Calculated properties

[LDA] SnGeSe₂ (Cm, monoclinic), neutral Se self-interstitial (Seᵢ), 48-atom cell, from the pure elements (remark: doubtful: it includes the strain energy of another functional's geometry): formation energy = 1.59 eV
[r²SCAN+SOC] Pt₂Rh₄Sc₂B(101) slab (I4/mmm, tetragonal), 18.4 Å film: work function = 4.86 eV